Computed values

| Crystal | System | Theory | Remark | Result |
|---|---|---|---|---|
| reaction Ta((CH3)3CN)* → Ta(CH3C(CH2)(CH3)N)* + H* on Al-terminated Al3Ta(110) | - | rev-vdW-DF2 | the barrier may be too low, as DFT didn't follow the whole path | C-H distance in the transition state (breaking bond) 1.51 Å; magnitude of the transition state's imaginary frequency (rigid slab) 1034 cm-1; net Bader charge on the adsorbate in the transition state -1.47 e; zero-point correction to the forward barrier -0.16 eV |
| bare Ru(0001) | reaction MoCl5 → MoCl4* + Cl* at a full inhibitor layer of bis(dimethylamino)dimethylsilane (bound by SiMe2(NMe2)2 → SiC6H17N2* + ½ H2; 1.9 per nm²), less one molecule per cell,, 1.57 nm² cell, gas at 10 Pa | transition-state theory on optB88-vdW//r2SCAN+rVV10 | not checked against measurements; with estimated vibrations | Arrhenius activation energy of the reaction from the adsorbed state (400 °C) 0.13 eV; log10 of the rate constant of the reaction from the adsorbed state in s⁻¹ (400 °C) 12.2; log10 of the reverse rate constant in s⁻¹ (400 °C) 10.0; log10 of the forward rate per site in s⁻¹, ignoring the reverse reaction (400 °C) 4.1 |
| hydroxylated wurtzite ZnO(0001) with 5.6 bridging OH/nm² | reaction O-ZnEt* + OH → O-Zn(OH)* + Et (ligand's substitution by a radical; following O-H* + ZnEt2 → O-ZnEt* + C2H6; the grafted Zn is bonded to one O and one OH of the surface), in-plane supercell area 1.08 nm² | HSE06-D3(BJ)//r2SCAN+rVV10 | not checked against measurements; the polar slab has an unscreened field | reaction energy (from the separated reactants to the separated products) -1.55 eV |
| bare Co(0001) | C atom (in C3H7ClSi; bonded to 3 H and C) of reacted Si(nPr)Cl3 (split into C3H7ClSi (on Co) and 2 × Cl (on Co)), coverage 1.19 per nm² | RPBE ΔSCF on r2SCAN+rVV10 geometries | not checked against measurements; other products may be lower; the hole is probably overscreened in this small cell; a charge-transfer final state, so the main line may lie higher | core-level C 1s binding-energy shift (relative to C bonded to 3 H and C in gaseous Si(nPr)Cl3, after adding the adsorbate-free surface's work function) -0.68 eV |